ordered GaP0.5As0.5 (space group Cm, monoclinic), in the In2PAs lattice / r2SCAN / mean nearest-neighbour distance 2.579 Å / Ga-site bond length averaged over the 4 nearest neighbours 2.601 Å
ZrTi4Nb3N8 (space group R3m), +3% uniaxial strain along [0001], other dimensions held / LDA / mean nearest-neighbour distance 2.143 Å / minimum distance from N to its nearest neighbors 2.104 Å / longest N–X distance (X = first-shell neighbor) 2.255 Å
platinum dialuminide (PtAl2) (space group I4/mmm, tetragonal), -3% (001) biaxial strain, out-of-plane dimension fixed / PBE / mean nearest-neighbour distance 2.596 Å / minimum distance from Pt to its nearest neighbors 2.667 Å / longest Pt–X distance (X = first-shell neighbor) 2.674 Å
TiNiCu2Al8 (space group P422, tetragonal), +2.4% (110) biaxial strain, out-of-plane dimension fixed / PBEsol / mean nearest-neighbour distance 2.551 Å / minimum distance from Cu to its nearest neighbors 2.532 Å / longest Cu–X distance (X = first-shell neighbor) 2.655 Å
HgMg2Se3 (space group P-3m1, trigonal), in the PbMg2Se3 lattice / PBE / mean nearest-neighbour distance 2.855 Å / Hg-site bond length averaged over the 6 nearest neighbours 2.960 Å
CoNi3Si4 (space group Pmc2_1, orthorhombic), +2.4% (001) biaxial strain, out-of-plane dimension fixed / PBE / mean nearest-neighbour distance 2.309 Å / minimum distance from Si to its nearest neighbors 2.284 Å / longest Si–X distance (X = first-shell neighbor) 2.692 Å
NbTiMo2 (space group Fm-3m), on the lattice of NbWMo2 / PBEsol / mean nearest-neighbour distance 2.742 Å / Ti-site bond length averaged over the 8 nearest neighbours 2.742 Å
AuIn2Sn2 (space group I4/mmm, tetragonal), in the CuIn2Sn2 lattice / PBEsol / mean nearest-neighbour distance 3.049 Å / Au-site bond length averaged over the 12 nearest neighbours 3.038 Å